Within PBE0-D3(BJ)//ωB97X-D3(BJ), the electron-induced dipolar dissociation of gaseous SiFI₃ into I⁻ and SiFI₂⁺ (remark: not checked against measurements) is found to have a thermochemical threshold at 0 K of 7.64 eV.
Within ωB97M-V//ωB97X-D3(BJ), the gas-phase dissociative electron attachment e⁻ + MoOCl(NMe2) → MoO(NMe2)⁻ + Cl (remark: not checked against measurements; a ground state's spin is unsure) is found to have a thermochemical threshold at 0 K of 3.63 eV.
the gas-phase dissociative electron attachment e⁻ + SnMe3(OiPr) → SnMe2(OiPr) + CH3⁻ was studied in r2SCAN-D4//ωB97X-D3(BJ) (remark: not checked against measurements), where its thermochemical threshold at 0 K equals 2.73 eV.
the Ge⁻ + NH₂ channel in DEA to Ge(NH₂) in the gas phase was studied in PBE0-D3(BJ)//ωB97X-D3(BJ) (remark: not checked against measurements), where its thermochemical threshold at 0 K equals 2.29 eV.
Within ωB97M-V//ωB97X-D3(BJ), the gas-phase ion-pair formation e⁻ + InH2Me → InHMe⁺ + H⁻ + e⁻ (remark: not checked against measurements) is found to have a thermochemical threshold at 0 K of 8.51 eV.
the gas-phase electron-impact dissociative ionization SbO₂Cl + e⁻ → O⁺ + SbOCl + 2e⁻ was studied in CCSD(T)//ωB97X-D3(BJ) (remark: not checked against measurements), where its thermochemical threshold at 0 K equals 15.79 eV.
Within PBE0-D3(BJ)//ωB97X-D3(BJ), the gas-phase dissociative electron attachment e⁻ + Nb(O)Me2 → Nb(O)Me + CH3⁻ (remark: not checked against measurements) is found to have a thermochemical threshold at 0 K of 2.98 eV.
Within ωB97M-V//ωB97X-D3(BJ), the electron-induced dipolar dissociation of gaseous MoBr₂(CO)₃ into Br⁻ and MoBr(CO)₃⁺ (remark: not checked against measurements; far from the other functionals; a ground state's spin is unsure) is found to have a thermochemical threshold at 0 K of 7.36 eV.
Within ωB97M-V//ωB97X-D3(BJ), the gas-phase dissociative ionization e⁻ + BH(OMe) → B(OMe) + H⁺ + 2 e⁻ (remark: not checked against measurements) is found to have a thermochemical threshold at 0 K of 15.68 eV.
Within PBE0-D3(BJ)//ωB97X-D3(BJ), the gas-phase ion-pair formation e⁻ + BMe(NH2) → B(NH2)⁺ + CH3⁻ + e⁻ (remark: not checked against measurements) is found to have a thermochemical threshold at 0 K of 12.05 eV.
Within PBE0-D3(BJ)//ωB97X-D3(BJ), the dissociative attachment process e + RuOCl₂ → Cl⁻ + RuOCl in the gas phase (remark: not checked against measurements; a ground state's spin is unsure) is found to have a thermochemical threshold at 0 K of -0.06 eV.
the dissociative attachment process e + SiF₂I → I⁻ + SiF₂ in the gas phase was studied in ωB97M-V//ωB97X-D3(BJ) (remark: not checked against measurements), where its thermochemical threshold at 0 K equals -2.01 eV.
Within ωB97M-V//ωB97X-D3(BJ), the gas-phase dissociative electron attachment e⁻ + MoCpH → MoCp + H⁻ (remark: not checked against measurements; a ground state's spin is unsure) is found to have a thermochemical threshold at 0 K of 2.35 eV.
the gas-phase dissociative ionization e⁻ + BMe2(AsH3) → BMe(AsH3)⁺ + CH3 + 2 e⁻ was studied in PBE0-D3(BJ)//ωB97X-D3(BJ) (remark: not checked against measurements; the neutral has a lower form), where its thermochemical threshold at 0 K equals 10.13 eV.
the gas-phase electron-impact dissociative ionization e + FeF(CO)₂ → FeF(CO)⁺ + CO + 2e was studied in ωB97M-V//ωB97X-D3(BJ) (remark: not checked against measurements; a ground state's spin is unsure), where its thermochemical threshold at 0 K equals 8.55 eV.
Within r2SCAN-D4//ωB97X-D3(BJ), the gas-phase electron-impact dissociative ionization e + Sn(SH)₃ → Sn(SH)₂⁺ + SH + 2e (remark: not checked against measurements) is found to have a thermochemical threshold at 0 K of 10.05 eV.